DFT results

Q: What does HSE06 on r2SCAN geometries give for an O atom (bonded to 3 In; 3.18 Å from the defect) at an O vacancy (charge 0; the missing O was bonded to 2 In, 1 Ga and 1 Zn; nearest metals In at 1.7 Å, Ga at 1.8 Å, Zn at 2.2 Å, In at 2.4 Å and In at 3.4 Å) in amorphous In-Ga-Zn oxide (In:Ga:Zn = 3:2:1) (remark: such values missed their lab check; a learned potential made the glass)?
A: The oxygen-17 quadrupolar coupling C_Q is 6.14 MHz.

Q: What does HSE06 on r2SCAN geometries give for an O atom (bonded to 2 In and 1 Ga; 3.71 Å from the defect) at an O vacancy holding one H (charge -1; as H on metal; the missing O was bonded to 2 In and 2 Ga; nearest metals Ga at 1.8 Å, In at 2.4 Å, Ga at 2.5 Å, In at 3.1 Å and In at 3.3 Å) in amorphous oxide with a metal composition of In:Ga:Zn = 2:3:1 (remark: such values missed their lab check; a learned potential made the glass; it may ionize in a larger cell; metals trap two of the electrons, and in HSE06 such forms are almost never as stable as charge +1)?
A: The oxygen-17 quadrupolar coupling C_Q is 6.21 MHz.